1. orthorhombic La2TiO5, (110) slab: r²SCAN γ_surf 0.8 J m⁻²